| Crystal | Space group | Theory | Result |
|---|---|---|---|
| SbSiSe<sub>3</sub> | R-3 | GW (G0W0@r2SCAN) | theoretical band gap 1.18 eV |
| Zr3Rh2Pd | Cmmm | r2SCAN | states at the Fermi level 0.96 per eV per atom |
| C<sub>13</sub>H<sub>12</sub>N<sub>2</sub>O<sub>5</sub> | P-1 | r2SCAN + spin-orbit coupling | valence spin splitting 0.00 meV; valence spin splitting coefficient α 0.00 eV Å; conduction spin splitting 0.00 meV; conduction spin splitting coefficient α 0.00 eV Å |
| Sc4MgGa5 | P4/mmm | r2SCAN | bulk modulus 76 GPa |
| ZnIrHfMg | F-43m | r2SCAN | plasma frequency 4.85 eV; rms Fermi velocity 5.40 ×10⁵ m/s; resistivity times mean free path 11.4 ×10⁻¹⁶ Ω m² |
| TaF<sub>5</sub> | Pnma | r2SCAN+rVV10 | nearest neighbours (Ta–F) 1.82 Å |
| MgNiPd2 | P4/mmm | r2SCAN | colour CIELAB (L*) 82; colour CIELAB (a*) 4; colour CIELAB (b*) 4; colour CIELAB (C*) 6 |
| TiHfSi<sub>2</sub>As<sub>2</sub> | P4mm | r2SCAN | colour CIELAB (L*) 74; colour CIELAB (a*) 0.00; colour CIELAB (b*) -6; colour CIELAB (C*) 6 |
| Sn<sub>2</sub>Pd<sub>2</sub>Sc | Pmmn | r2SCAN | states at the Fermi level per eV per atom of its element (Sc 3d) 0.51; states at the Fermi level per eV per atom of its element (Pd 4d) 0.14; states at the Fermi level per eV per atom of its element (Sn 5s) 0.064; states at the Fermi level per eV per atom of its element (Sn 5p) 0.29 |
| Cu<sub>2</sub>ThGe<sub>2</sub> | I4/mmm | r2SCAN | interband ε2 (0.5 eV) 28; interband ε2 (0.75 eV) 27; interband ε2 (1 eV) 30; interband ε2 (1.25 eV) 28; interband ε2 (1.5 eV) 23; interband ε2 (2 eV) 20 |
| open-framework Si (Si24) | - | r2SCAN | elastic constant (C44) 65.3 GPa; elastic constant (C55) 46.5 GPa; elastic constant (C66) 65.5 GPa |
| Bi<sub>10</sub>Ca<sub>2</sub>O<sub>17</sub> | P1 | r2SCAN+rVV10 | theoretical least direct gap 2.85 eV; theoretical band gap with spin-orbit coupling 2.61 eV |